DFT results

Compound & Case & Theory & Remark & Result \\
\hline
ferroelectric orthorhombic hafnium oxide & Sr-C pair (Sr(Hf)–C(O)), ground-state configuration in each charge state & r²SCAN & the supercell may bias an open shell's anisotropy; not checked against measurements & lowest principal value of the elastic dipole (positive if it expands the crystal) (charge -1, Fermi level at the valence band top) 16.6 eV; middle principal value of the elastic dipole (positive if it expands the crystal) (charge -1, Fermi level at the valence band top) 23.9 eV; highest principal value of the elastic dipole (positive if it expands the crystal) (charge -1, Fermi level at the valence band top) 29.7 eV \\
theta-alumina & Si-Ga pair (Si(Al)–Ga(Al)), ground-state configuration in each charge state & r²SCAN & not checked against measurements & lowest principal value of the elastic dipole (positive if it expands the crystal) (charge +1, Fermi level at the valence band top) -1.3 eV; middle principal value of the elastic dipole (positive if it expands the crystal) (charge +1, Fermi level at the valence band top) 0.8 eV; highest principal value of the elastic dipole (positive if it expands the crystal) (charge +1, Fermi level at the valence band top) 2.0 eV \\